Task: estimate the PET-MAD-S 1.6+D3(BJ) (machine-learned potential) result for rhombohedral BaSr2Ca3As6 in R32, no. 155.
Answer: transverse elastic wave velocity in the polycrystal 2.491 km s⁻¹ and Debye temperature from elastic wave velocities 267.8 K

Q: What does PET-OMat-S (machine-learned potential) give for monoclinic Hf2Ti4C3N in C2, no. 5?
A: The transverse elastic wave velocity in the polycrystal is 3.921 km s⁻¹ and the Debye temperature from elastic wave velocities is 548.4 K.